Compound & Symmetry & Case & Functional & Electron affinity [eV] \\
\hline
ordered Sr0.5Ca0.5I2 & P2/m, #10 & 2D sheet, 2 monolayers & HISS+SOC & 2.43 \\